Simulation summary

crystal	case	functional	remark	result
amorphous oxide with a metal composition of In:Ga:Zn = 2:1:2	nearest metal to an H on metal at an O vacancy holding one H (charge -1; with two electrons trapped on metals)	LAK ΔSCF on r2SCAN geometries	not checked against measurements; a learned potential made the glass; most sites may ionize in a larger cell; some sites include a lasting rearrangement of the glass; most sites are probably less stable than at charge +1	Ga 2p binding energy shift scatter (1σ, 7 sites where the selected atom is Ga) 0.22 eV
amorphous GaZnO_x (Ga/Zn = 1/2)	nearest metal to an H on metal at an O vacancy holding one H (charge +1)	LAK ΔSCF on r2SCAN geometries	not checked against measurements; a learned potential made the glass; some sites include a lasting rearrangement of the glass	Ga 2p binding energy shift scatter (1σ, 16 sites where the selected atom is Ga) 0.25 eV; Zn 2p binding energy shift scatter (1σ, 5 sites where the selected atom is Zn) 0.20 eV
amorphous oxide with a metal composition of In:Ga:Zn = 2:3:1	nearest metal to an H on metal at an O vacancy holding one H (charge +1)	HSE06 ΔSCF on r2SCAN geometries	not checked against measurements; a learned potential made the glass; some sites include a lasting rearrangement of the glass	Ga 2p binding energy shift scatter (1σ, 20 sites where the selected atom is Ga) 0.30 eV
amorphous In-Ga-Zn oxide (In:Ga:Zn = 1:2:1)	metal atom (of those within 4 Å) whose 1s level changes most at interstitial H (charge +1)	r2SCAN ΔSCF	not checked against measurements; a learned potential made the glass; some sites include a lasting rearrangement of the glass	Ga 2p binding energy shift scatter (1σ, 9 sites where the selected atom is Ga) 0.33 eV; In 3d binding energy shift scatter (1σ, 10 sites where the selected atom is In) 0.34 eV; Zn 2p binding energy shift scatter (1σ, 13 sites where the selected atom is Zn) 0.32 eV
amorphous oxide with a metal composition of In:Ga:Zn = 1:3:2	metal with a share of the trapped electrons at an O vacancy holding one H (charge -1; with two electrons trapped on metals)	r2SCAN ΔSCF	not checked against measurements; a learned potential made the glass; some sites may ionize in a larger cell; some sites aren't minima in HSE06; some sites include a lasting rearrangement of the glass; most sites are probably less stable than at charge +1	Ga 2p binding energy shift scatter (1σ, 22 sites where the selected atom is Ga) 0.30 eV